First-principles data

Q: What does r2SCAN+rVV10 give for ZrAl (P4/mmm, No. 123) (remark: doubtful: it includes the strain energy of another functional's geometry)?
A: The alloy formation energy referenced to the Fm-3m phases of zirconium and aluminum is -514.6 meV/atom.